Q: What does DFT-PBEsol give for the (001) surface plane of Sc₂CuS in #63 (11.2 Å film)?
A: The γ_surf is 1.42 J/m2.